Simulation summary

D022 niobium trialuminide, +2% biaxial strain in the (110) plane
functional: DFT-r2SCAN
DOS within ~0.2 eV of EF: 0.153 states/eV per atom
Fermi-surface average of vF: 2.927 10⁵ m/s
energy relative to the unstrained structure: 13.12 meV per atom
mean biaxial stress (tension positive): 6.389 GPa

HgZn3S3Se in P3m1
functional: DFT-PBEsol
isotropic shear modulus μ (Hill approximation): 26.02 GPa
Young's modulus (Voigt–Reuss–Hill average): 69.23 GPa
elastic constant C11: 100.7 GPa
elastic constant C12: 49.80 GPa
elastic constant C13: 45.41 GPa
elastic constant C33: 133.6 GPa

La2NiCuGe2 in P-6m2, hexagonal
functional: DFT-r2SCAN
V/N: 21.7 Å3/atom

Cd2Hg2Te3S in P1, triclinic, -2% uniaxial strain along [001]
functional: optB88-vdW
calculated band gap Eg: 0.00 eV